[PBEsol] ZnS(110) (B3 structure) with a partially dissociated H₂S layer (1:1 with surface Zn, one-third present as SH + H), band of the S-H stretch of weakly hydrogen-bonded SH2 bonded to Zn (the lower in wavenumber of 2 such; one mode per cell) at the reacting site before the step S-H* + MoO2Cl2 → S-MoO2Cl* + HCl, 1.2 nm² cell: harmonic wavenumber = 2158 cm-1
[harmonic transition-state theory on rev-vdW-DF2] the reaction SiH2Cl2* → SiH2Cl* + Cl* on Si-terminated NiSi2(111) precovered with 15.6 Si per nm², 1.15 nm² cell (remark: this method missed its lab check on clean surfaces' barriers): log10 of the forward rate constant in s⁻¹ (200 °C) = 6.2, log10 of the forward rate constant in s⁻¹ (300 °C) = 7.2, log10 of the forward rate constant in s⁻¹ (400 °C) = 8.0, log10 of the reaction probability per collision from the gas (300 °C) = -6.0
[r2SCAN] Pd at the coincidence interface of Ru(0001) with β-Si3N4(0001), one solute atom per 1.58 nm², matched at 25:3 surface cells, rotated by 30°, Si3N4 strained by 2.6% and 2.6% (remark: not checked against measurements; an idealized interface, with no sites tried inside the Si3N4): segregation energy from a substitutional site in bulk Ru (negative if bound) (most stable site) = -0.87 eV
[r2SCAN+rVV10] OH-terminated α-cristobalite SiO₂(101) with 4.9 single Si-OH groups per nm², band of the bend of OH bonded to Si (mixed with the Si-O stretch of OH bonded to Si; motion of the slab's own bonds; the 3rd highest in wavenumber of 3 such; 2 modes per cell) at the reacting site before the step Hf-O-H* + HfCl4 → Hf-O-HfCl3* + HCl (earlier: HfCl4 binds at O-H and loses Cl as HCl, then H2O replaces the grafted group's Cl with OH, releasing HCl (three times)), 1.6 nm² cell (remark: such values missed their lab check in r2SCAN+rVV10): harmonic wavenumber (intensity-weighted mean) = 886 cm-1